DFT results

1. hydrogenated amorphous silicon nitride (a-SiN:H, 20 at.% H, Si₄₄N₆₂H₂₆ supercell), reaction Si-H + HBr → Si-Br + H2 of one molecule with one Si-H bond, attack at Si bearing 1 H and 3 N, leaving H attached to 1 Si, one 1.47 Å bond chosen as representative: PBE0-D3(BJ) on r²SCAN+rVV10 geometries (remark: the glass is a bond-switching model) computed band gap at Γ of the host cell before the molecule is added 6.01 eV, computed Eg(Γ) of the cell in the reactant complex 5.65 eV, computed Γ–Γ gap of the periodic cell in the product configuration 5.86 eV
2. α-AlF₃(011̄2) + 1 AlF₃, ligand transfer F* + BCl3 → Cl* + BFCl2, which hands Cl to the added Al atom (originally bonded to 5 F), 1.92 nm² slab cell: rev-vdW-DF2//r²SCAN+rVV10 (remark: r2SCAN+rVV10 missed its lab check on barriers; a higher saddle may lie on the way; much of the barrier may be the way back from a partly reacted state; the barrier may be largely the molecule's release from another site) E(TS) − E(adsorbed state) 1.07 eV, relative energy of the transition state, with the separated reactants as zero 0.28 eV, reverse reaction barrier with the products still adsorbed 0.84 eV, highest overall barrier between any state and a later state, with the desorption step counted 1.07 eV
3. SnP (I4mm): PBEsol + Boltzmann transport (remark: the same calculation in r2SCAN missed its lab check) electrical resistivity due to phonon scattering at 673 K, current along a 13.4 μΩ·cm, c-axis phonon-limited resistivity at 673 K 67.6 μΩ·cm, direction-averaged phonon-limited resistivity at 673 K 18.3 μΩ·cm
4. solution-phase reaction HF + Si(OH)₂(NHSiH₃)(CH₂SiH₃) → SiH₃(NH₂) + SiF(OH)₂(CH₂SiH₃) (solvent: water), un-ionized molecules at 1 M in pure water, without explicit solvation: ωB97M-V/SMD//B3LYP-D4 (remark: checked against only a few measurements; the continuum hydrates HF too weakly) change in Gibbs energy on reaction at 25 °C -76.6 kJ mol⁻¹, electronic reaction energy -68.1 kJ mol⁻¹
5. ZrO₂ (polar orthorhombic Pca2₁) doped with Al on 6.25% of the cation sublattice and charge-balanced by vacancies on 1.56% of O sites, (111) thin film under -1% epitaxial strain, equal biaxial, one Zr₃₀Al₂O₆₃ SQS supercell, single-domain, Cartesian 1 along the longest lattice vector of the polar cell, 3 along +P with fluorite as the zero of polarization: DFT (LDA) (remark: not checked against measurements) elastic constant C11 365 GPa, elastic constant C22 396 GPa, elastic constant C33 385 GPa, elastic constant C23 131 GPa, elastic constant C13 138 GPa, elastic constant C12 159 GPa
6. MoCl₅ + SiCl₃ → MoCl₄ + SiCl₄ (abstraction, gas phase): ωB97M-V//ωB97X-D3(BJ) (remark: this method missed its lab check on transition metals' reaction enthalpies) enthalpy of reaction at 298 K -305.4 kJ mol⁻¹, reaction free energy ΔG at 100 °C and 1 bar -296.0 kJ mol⁻¹, reaction free energy ΔG at 200 °C and 1 bar -293.2 kJ mol⁻¹, reaction free energy ΔG at 300 °C and 1 bar -290.2 kJ mol⁻¹, reaction free energy ΔG at 400 °C and 1 bar -287.2 kJ mol⁻¹
7. amorphous In-Ga-Zn-O (In:Ga:Zn = 1:3:2), O atom (bonded to 1 In and 2 Ga at 1.89 to 2.16 Å), undefected host, quenched structure no. 1: r²SCAN with semicore states (remark: such values missed their lab check; a learned potential made the glass) ¹⁷O C_Q 4.50 MHz
8. amorphous Ga-Zn oxide (Ga:Zn = 5:1), O atom (bonded to 3 Ga at 1.85 to 1.90 Å), defect-free, quenched sample 1: LAK on r²SCAN geometries (remark: such values missed their lab check; a learned potential made the glass) ¹⁷O C_Q 5.94 MHz
9. indium gallium oxide (amorphous, 3 In per 1 Ga), Ga atom (bonded to 4 O; 3.07 Å from the defect) at interstitial H (charge -1; as H on metal; nearest metals Ga at 1.5 Å, Ga at 3.0 Å, In at 3.0 Å, Ga at 3.1 Å and Ga at 3.2 Å): HSE06 on r²SCAN geometries (remark: such values missed their lab check; a learned potential made the glass; usually not the lowest form at this charge) ⁷¹Ga quadrupolar coupling constant C_Q 25.2 MHz
10. aqueous conversion of [Ni(C6H5O2)(H2O)4]⁺ (octahedral, triplet, ligand bound by 1 phenolic O and 1 phenolic OH, protonated at coordinated phenolic O) to [Ni(C6H5O2)(H2O)5]⁺ (octahedral, triplet, ligand bound by 1 phenolic O, protonated at phenolic O), balanced by liquid water; ligand, in any protonation state: catecholate: ωB97M-V/SMD//B3LYP-D4 with no outer waters (remark: not checked against measurements) change in standard Gibbs free energy at 25 °C 15.6 kJ mol⁻¹
11. oxygen vacancy (V_O) in amorphous indium gallium zinc oxide with In:Ga:Zn = 3:1:2, averaged across sites: HSE06 + transition-state theory with r²SCAN prefactors (remark: a learned potential made the glass; not checked against measurements) log10 of the vacancy hop rate (s⁻¹), lowest-barrier hop, charge state +2, 100 °C 4.1, log10 of the vacancy hop rate (s⁻¹), lowest-barrier hop, charge state +2, 250 °C 6.6, log10 of the vacancy hop rate (s⁻¹), lowest-barrier hop, charge state +2, 400 °C 8.0
12. Na adatom on a free-standing 1T-HfS₂ monolayer with a nearest-neighbour S divacancy across the layer, one vacancy in the top and one in the bottom face, transition state for permeation through the layer: r²SCAN+rVV10 (remark: the spin state depends on the k-mesh) Na magnetic moment (Hirshfeld) 0.00 Bohr magnetons, total magnetization 1 Bohr magnetons
13. NH₂/NH-terminated amorphous Si₃N₄ (4.3 NH₂/nm², 4.3 NH/nm²), reaction BuNH2 → C4H10N* + H* (by N-H scission, opening one of the surface's Si-N bonds; BuNH2 = butylamine), in-plane cell area 1.16 nm²: HSE06-D3(BJ)//r²SCAN+rVV10 (remark: r2SCAN+rVV10 missed its lab check on barriers; its edge-sharing tetrahedra may be unusually reactive; one patch of a glass that a learned potential made; the slab has a lower form) surface reaction barrier starting from the adsorbed state 1.60 eV, transition-state level, with the zero of energy at the separated reactants 0.68 eV
14. hydrogen-free silicon oxycarbide glass with 9 atomic percent carbon (simulated as Si₄₂C₁₀O₆₄), reaction Si-O + H2O → Si-OH + H-O of one molecule with one Si-O bond, single site picked for low TS energy, d(Si–O) = 1.67 Å, attacked Si coordination 4 O, leaving O coordination 2 Si, ∠Si–O–Si = 133°, results at the TS: r²SCAN+rVV10 (remark: the glass is a bond-switching model) Bader charge on Si at the site of attack 3.26 e, Bader charge q(O) of the leaving atom -1.53 e, Bader charge of the molecule-derived O -1.38 e, AIM charge on the hydrogen atom being transferred 0.66 e
15. ZnInGaO4 (R3m), Hf on Zn's site: DD-RSH-CAM Hf–O nearest-neighbour bond length for charge +2 1.97 angstrom, distance of the Hf atom from the lattice site, charge +2 0.06 angstrom
16. reaction CF₃OCF₃(g) → CF₃OCF₂(g) + F(g), parent molecule: bis(trifluoromethyl) ether: r²SCAN-D4//ωB97X-D3(BJ) (remark: not checked against measurements) BDE(0 K) 5.25 eV
17. trimethyl(pyrrolidino)silane adsorbed on Ru(0001), with a quarter layer of O in hcp hollows (2×2), 0.99 intact molecules per nm²: r²SCAN+rVV10 (remark: not checked against measurements) adsorption energy, negative when adsorption is favourable -1.44 eV
18. β-phase ZrF₄(100), reaction Zr* + 4 F* + 2 CH4(g) → Zr vacancy + ZrF2(CH3)2(g) + 2 HF(g) at a top Zr atom (originally bonded to 6 F), 1.54 nm² slab cell: rev-vdW-DF2//r²SCAN+rVV10 (remark: r2SCAN+rVV10 missed its lab check on which materials etch) overall reaction energy, normalized per atom removed 7.33 eV
19. Ir (Fm-3m), under a constant hydrostatic pressure of 8 GPa, in shear on (111) along [11-2], other stresses relaxed, stress and strain counted from the hydrostatic state: DFT (r2SCAN) (remark: past the first instability in r2SCAN) shortest interatomic distance d(Ir–Ir) at the highest stress for pairs that were neighbours before straining 2.66 angstrom, length of the longest original Ir–Ir bond at the stress maximum 2.93 angstrom
20. amorphous In-Ga-Zn-O (In:Ga:Zn = 2:1:2), Ga atom (bonded to 4 O; 2.35 Å from the defect) at interstitial H (charge +1; as a hydroxyl; nearest metals Ga at 2.3 Å, Ga at 2.3 Å, Zn at 2.7 Å, In at 2.8 Å and Zn at 3.0 Å): DFT (r2SCAN) (remark: not checked against measurements; a learned potential made the glass; without the cell's charged background, about 0.2 eV higher per unit of positive charge; with the core hole its sign may differ) ΔEB(Ga 1s, initial state) with respect to the pristine-film Ga average 0.09 eV, change in the atom's initial-state Ga 1s binding energy on introducing the defect 0.23 eV
21. Y,Ge-codoped m-HfO₂ (P21/c), 12.5% Y and 6.25% Ge per cation site, compensating V_O on 3.12% of O sites, cell and ions relaxed to zero stress, single Hf₂₆Y₄Ge₂O₆₂ SQS cell: DFT (LDA) (remark: not checked against measurements) relative energy (polar Pca2_1 phase = 0) -26.2 meV per formula unit
22. loss of one H atom from adsorbed SiHCl₂ to the surface, forming SiCl₂* and H*, on Si-terminated NbSi₂(101̄2): harmonic transition-state theory on rev-vdW-DF2 (remark: this method missed its lab check on barriers) log10 kf(200 °C) in s⁻¹ 11.2, log10 kf(300 °C) in s⁻¹ 11.6, log10 kf(400 °C) in s⁻¹ 11.9, 300 °C reverse rate constant per site at unit coverages, log10(k/s⁻¹) 9.2
23. a free-standing (111) film of 5 cation layers cut from polar orthorhombic (Pca21) ZrO2, polar axis c, 1×2 cell, with 1 × (O²⁻ added on the positive face and O²⁻ taken off on the negative face) per 92 Å² cell: PBEsol on r²SCAN+rVV10 geometries (remark: not checked against measurements) γ_surf (mean of both faces) 1.22 J/m^2, relative energy ΔE referenced to monoclinic P21/c bulk 400.8 meV per cation, ΔE_bulk of the parent phase relative to the m-phase (P21/c) 52.3 meV per cation, per-pair energy of adding charges to the surfaces of the bare film (negative means energetically favourable) -0.810 eV, difference in vacuum energy level, positively poled face minus negatively poled face 0.26 eV
24. TiBr₄ + CH₃ → TiBr₃ + CH₃Br (abstraction, gas phase): ωB97X-D3(BJ) internuclear separation of the reacting Ti–Br bond in the first reactant 2.30 angstrom, Mayer bond order of the first reactant's reacting titanium–bromine bond 1.24, net charge on the Ti atom in reactant 1 by Hirshfeld partitioning 0.30 e